DFT results

Task: estimate the Boltzmann equation in PET-MAD, on a structure that the potential relaxed and DFT didn't result for CaZnMo$_{3}$O$_{8}$ (space group P6$_{3}$mc, #186) (temperature: 300).
Answer: ratio of coherences' conductivity κ$_{C}$ to total lattice thermal conductivity at 300 K (Boltzmann equation, machine-learned force field) 4.00 %, 4ph share of the total scattering rate of heat-carrying phonons at 300 K (phonon BTE with an ML potential) 4.0 %, phonon MFP at 50% of cumulative κ$_{L}$ at 300 K from the Boltzmann transport equation with an MLIP 63.6 nm, MLIP lattice thermal conductivity in the a direction at 300 K from the phonon BTE 11.07 W/m-K, lattice thermal conductivity along the b axis at 300 K from the Boltzmann transport equation with a machine-learning potential 11.07 W/m-K and phonon thermal conductivity along the c axis at 300 K from the BTE with an ML potential 7.02 W/m-K